Formula	Case	Theory	Remark	Result
amorphous InGaZnO₄ quenched at 3 K/ps	Ga atom (bonded to 4 O; 3.84 Å from the defect) at interstitial H (charge -1; as H on metal; nearest metals Zn at 1.8 Å, Zn at 2.0 Å, Ga at 2.0 Å, Ga at 2.8 Å and Zn at 3.1 Å)	r²SCAN	such values missed their lab check; a learned potential made the glass; usually not the lowest form at this charge; the sign means little, as η is near 1	C_Q(⁷¹Ga) -24.0 MHz; ηQ 0.91
Si-terminated fluorite CoSi2(111) / B20 CoSi(001) junction	bottom layer named first, 5:3 surface-cell coincidence, residual strain ≤ 2.5%, close-packed rows at 7° to those of the preceding crystal	PBEsol + Landauer transport	the same calculation in r2SCAN missed its lab check on sharp joins of pure metals; an idealized interface; sensitive to the cell, as the crystal has few channels; its magnetic state is unsure	specific resistance for spin-up electrons 46.5 fΩ m²; spin-down resistance-area product 46.4 fΩ m²
Si(100)-(2×1), with one Cl on each dimer atom	reaction Cl* + PH3 → PH2* + HCl, 1.18 nm² cell, gas at 10 Pa	transition-state theory on r2SCAN+rVV10	this method missed its lab check on sticking probabilities	log10(net TOF / s⁻¹) at 150 °C, without competing reactions -8.5; log10(net TOF / s⁻¹) at 250 °C, without competing reactions -6.7; log10(net TOF / s⁻¹) at 350 °C, without competing reactions -5.4; log10(net TOF / s⁻¹) at 450 °C, without competing reactions -4.5
amorphous HfO2 with 6.7 OH per nm²	reaction [C4H10O3P]H* + Ru(EtCp)2 → [C4H10O3P]Ru(EtCp)* + EtCpH (Ru(EtCp)2 = bis(ethylcyclopentadienyl)ruthenium) at a full inhibitor layer of butylphosphonic acid (bound by BuPO3H2 + OH* → PC4H10O3* + H2O; 3.3 per nm²), 1.19 nm² cell	optB88-vdW//r2SCAN+rVV10	not checked against measurements; from a constrained structure, not a true saddle; one patch of a glass that a learned potential made	apparent barrier (transition state vs. separated reactants) 1.69 eV; activation energy Ea referenced to the adsorbed state 2.75 eV
ionizing electron–molecule collision e + As(CF₃) → CF₃ + As⁺ + 2e in the gas phase	-	ωB97M-V//ωB97X-D3(BJ)	not checked against measurements; an atom's spin-orbit lowering may be too small	reaction threshold energy from thermochemistry at 0 K 12.02 eV
organosilicate glass (SiCOH) with two methyl groups to three Si (modelled as Si27C18O45H54)	one CO molecule, at one cell's bottleneck, centred 2.22 Å from the nearest atom of the undisturbed glass, closest contact C to H 2.38 Å	r2SCAN+rVV10	the glass is a bond-switching model; a lower path may be missing; the top is approximate, as no saddle converged	hopping distance for the barrier crossing 2.1 Å; maximum net displacement of a glass atom in the jump over the barrier 1.7 Å; Em of that single hop from its higher-energy site (coarser settings) 0.06 eV; saddle-point energy of that single hop relative to its lower-energy endpoint (lower-precision settings) 0.09 eV
Si_int inside the layer in free-standing MoSi₂N₄ monolayer	-	rev-vdW-DF2	the same atoms are lower as another defect; not checked against measurements	binding energy of the free neutral atom to the sheet (positive if bound) -2.86 eV
gas-phase dissociative ionization e⁻ + AlMe2(CF3) → AlMe(CF3) + CH3⁺ + 2 e⁻	-	PBE0-D3(BJ)//ωB97X-D3(BJ)	not checked against measurements	reaction threshold energy from thermochemistry at 0 K 13.41 eV